| compound | space group | system | method | remark | maximum zone-center phonon frequency (no LO-TO splitting) [cm-1] |
|---|---|---|---|---|---|
| monoclinic Ag2Ga2SeTe3 | #5 | - | GGA-PBEsol | without LO-TO splitting | 219 |
| orthorhombic TiMoSi4C6 | #25 | - | r²SCAN | without LO-TO splitting | 877 |
| hexagonal TiPtAl | #194 | uniaxially strained by +2.4% along [11-20] | r²SCAN | without LO-TO splitting | 342 |
| tetragonal CdHgZn2S4 | #111 | applied [110]–[001] shear of +1.8% | Hartree-Fock+SOC | without LO-TO splitting | 313 |
| triclinic Mg2Zn3CdS2Se4 | #1 | - | HSE | without LO-TO splitting | 346 |
| CdPb2SeTe2 | I-4m2 | - | PET-OMAD-S (machine-learned potential) | without LO-TO splitting | 141 |
| K2SICl3Br2 | Fmm2 | - | GGA-PBEsol | without LO-TO splitting | 329 |
| trigonal HfZrSnSe6 | #149 | - | r²SCAN+D3(BJ) | without LO-TO splitting | 241 |
| tetragonal Pd4PtAg4 | #139 | uniaxially strained by +2% along [001] | GGA-PBEsol | without LO-TO splitting | 186 |
| trigonal Hf3S2Se2Te2 | #156 | ε_biax = -0.75% in the (0001) plane | r²SCAN+D3(BJ) | without LO-TO splitting | 299 |
| Rb2AuBi | Cmcm | - | r²SCAN | without LO-TO splitting | 147 |
| ScRhAu2 | P4/mmm | - | BEEF-vdW | without LO-TO splitting | 209 |